Calculated properties

## AgAlTi (space group #194)
LDA results
formation energy per atom: -0.24 eV atom⁻¹

## Cd$_{2}$In$_{3}$VZn (space group #12)
SevenNet-l3i5 (machine-learned potential) results
formation energy per atom: 0.13 eV atom⁻¹